Computed values

When H2 adsorbed on amorphous SiO2 with 4.1 OH per square nanometre, following O-H* + MoO2Br2 → O-MoO2Br* + HBr (1.45 nm² cell) is calculated with optB88-vdW//r2SCAN+rVV10 (remark: not checked against measurements; one patch of a glass that a learned potential made; the slab has a lower form), the molecular adsorption energy (negative if bound) is -0.17 eV.